Computed values

According to r²SCAN, Mo substituting for V in Sr3V2O8 (space group R-3m) (1 in 4) has a net spin moment of the cell of 1 μB.

At the r²SCAN level, a neutral Sr vacancy in Sr6N2BiSb (space group Fm-3m) (30-atom cell) (remark: doubtful: the moment doesn't fit the electron count, so bands are partly filled on this k-mesh) shows a net spin moment of the cell of 1.518 μB and a largest spin moment on one atom of 0.337 μB.

At the PBEsol+SOC level, V substituting for Te (3-fold site) in GeAs2Te4 (space group R-3m) (1 in 16) (remark: doubtful: the moment doesn't fit the electron count, so bands are partly filled on this k-mesh) shows a net spin moment of the cell of 2.112 μB, a largest spin moment on one atom of 2.031 μB and a largest orbital moment on one atom, in size of 0.066 μB.

According to r²SCAN, a titanium-for-antimony substitution in KB2SbO6 (space group No. 148) (substituted fraction x = 1/4) has a net spin moment of the cell of 1 μB and a largest spin moment on one atom of 0.091 μB.

At the rVV10 level, a magnesium-for-zirconium substitution in ZrS3 (space group No. 11) (substituted fraction x = 1/8) shows a net spin moment of the cell of 2 μB and a largest spin moment on one atom of 0.257 μB.

At the N12 level, a neutral Cu interstitial in NaAgV2O4F4 (space group P2/c) (48-atom cell) shows a net spin moment of the cell of 1 μB and a largest spin moment on one atom of 0.474 μB.

According to r²SCAN, neutral antisite cobalt on the niobium sublattice in NbCoTe2 (space group No. 156) (supercell of 36 atoms) has a net spin moment of the cell of 4.001 μB and a largest spin moment on one atom of 2.107 μB.

According to LDA, a rhodium-for-strontium substitution in Sr2SnO4 (space group No. 138) (substituted fraction x = 1/8) has a net spin moment of the cell of 1 μB.

According to r²SCAN, In8BiAs9 (space group R3m) (far pair) (remark: doubtful) has a net spin moment of the cell of 0.250 μB, a largest spin moment on one atom of 0.023 μB and an interaction energy of the pair (negative for attraction) of -0.042 eV.

According to r2SCAN+rVV10, a chromium-for-copper substitution in stannite Cu2CdGeTe4 (substituted fraction x = 1/8) (remark: doubtful: the moment doesn't fit the electron count, so bands are partly filled on this k-mesh) has a net spin moment of the cell of 4.852 μB and a largest spin moment on one atom of 3.979 μB.

At the r2SCAN+rVV10 level, an antimony-for-tungsten substitution in NiWO4 (space group No. 13) (25% Sb-doped) (remark: not the ground state) shows a net spin moment of the cell of 7 μB and a largest spin moment on one atom of 1.647 μB.

According to MS2, a neutral scandium vacancy defect (site 2 of 2) in Sc2S3 (space group No. 15) (supercell of 30 atoms) (remark: doubtful: the moment doesn't fit the electron count, so bands are partly filled on this k-mesh) has a net spin moment of the cell of 2.843 μB and a largest spin moment on one atom of 0.365 μB.

At the BEEF-vdW level, a neutral Fr vacancy in FrBe2BO3F2 (space group R32) (36-atom cell) shows a net spin moment of the cell of 1 μB and a largest spin moment on one atom of 0.072 μB.

At the r²SCAN level, a neutral Al-on-Sr antisite in SrAlSiN3 (space group P21) (48-atom cell) shows a net spin moment of the cell of 1 μB and a largest spin moment on one atom of 0.133 μB.

According to DD-r2SCANH, a niobium-for-platinum substitution in Ba4PtO6 (space group No. 167) (substituted fraction x = 1/4) has a net spin moment of the cell of 1 μB and a largest spin moment on one atom of 0.313 μB.

According to HISS, neutral interstitial titanium in TiPt4Se5Te5 (space group No. 156) (supercell of 45 atoms) has a net spin moment of the cell of 3.276 μB and a largest spin moment on one atom of 1.516 μB.

According to LDA, a neutral fluorine vacancy defect (site 6 of 6) in TlHSnF6 (space group No. 1) (supercell of 36 atoms) has a net spin moment of the cell of 1 μB and a largest spin moment on one atom of 0.370 μB.

At the Hartree-Fock level, Pt substituting for Rh in BaRhSbO6 (space group P312) (1 in 6) shows a net spin moment of the cell of 11 μB.

At the r2SCAN+rVV10 level, a rubidium-for-barium substitution in BaMgLaRuO6 (space group No. 82) (substituted fraction x = 1/4) (remark: not the ground state) shows a net spin moment of the cell of 11 μB and a largest spin moment on one atom of 1.580 μB.

At the LDA level, a neutral phosphorus vacancy defect (next to 4 In) in ordered In0.875Al0.125P0.5As0.5 (space group No. 35) (supercell of 32 atoms) (remark: doubtful) shows a net spin moment of the cell of 0.400 μB and a largest spin moment on one atom of 0.041 μB.

At the r²SCAN level, a gold-for-zinc substitution (site 4 of 4) in ordered ZnS0.25Te0.75 (space group No. 156) (substituted fraction x = 1/16) (remark: doubtful: the moment doesn't fit the electron count, so bands are partly filled on this k-mesh) shows a net spin moment of the cell of 0.556 μB and a largest spin moment on one atom of 0.087 μB.

At the HSE06 level, neutral antisite bromine on the bismuth sublattice in SmBi2O4Br (space group No. 123) (supercell of 32 atoms) shows a net spin moment of the cell of 20 μB and a largest spin moment on one atom of 4.918 μB.

According to HSE06, a neutral P vacancy in Al3P2Sb (space group Imm2) (54-atom cell) (remark: doubtful) has a net spin moment of the cell of 1 μB.

According to r2SCAN+rVV10, a neutral copper interstitial defect in MnCr2GeS6 (space group No. 146) (supercell of 30 atoms) has a net spin moment of the cell of 32 μB and a largest spin moment on one atom of 4.301 μB.

According to B1WC, a cobalt-for-molybdenum substitution in 2H-MoSe2 (substituted fraction x = 1/8) has a net spin moment of the cell of 1 μB and a largest spin moment on one atom of 1.443 μB.

According to GGA-PBEsol, a neutral phosphorus vacancy defect (next to 2 Al and 2 In) in ordered In0.8Al0.2P0.6As0.4 (space group No. 44) (supercell of 30 atoms) (remark: doubtful: it relaxed to a cell whose proportions differ from the given one's by over 8%) has a net spin moment of the cell of 0.556 μB and a largest spin moment on one atom of 0.075 μB.

At the vdW-DF2 level, a neutral nickel vacancy defect in Rb2Co2NiS4 (space group No. 69) (supercell of 36 atoms) shows a net spin moment of the cell of 10 μB and a largest spin moment on one atom of 1.075 μB.

According to HLE16, a zirconium-for-indium substitution in chalcopyrite CuInTe2 (substituted fraction x = 1/10) has a net spin moment of the cell of 1.001 μB and a largest spin moment on one atom of 0.922 μB.

At the GGA-PBEsol level, a neutral chromium vacancy defect in CrAg3S4 (space group No. 121) (supercell of 32 atoms) (remark: doubtful) shows a net spin moment of the cell of 0.859 μB.

According to r2SCAN+rVV10, a chromium-for-tantalum substitution (site 1 of 2) in SrTa4O11 (space group No. 182) (substituted fraction x = 1/8) has a net spin moment of the cell of 1 μB and a largest spin moment on one atom of 1.048 μB.

According to r2SCAN+D3(BJ), a neutral lithium interstitial defect in SrLa2RuO6 (space group No. 148) (supercell of 30 atoms) has a net spin moment of the cell of 5 μB and a largest spin moment on one atom of 1.318 μB.

At the r²SCAN level, a bromine-for-sulfur substitution (next to 1 Pb, 3 Rb and 2 Th) in Rb2ThPbS4 (space group No. 10) (12.5% Br-doped) shows a net spin moment of the cell of 1 μB and a largest spin moment on one atom of 0.202 μB.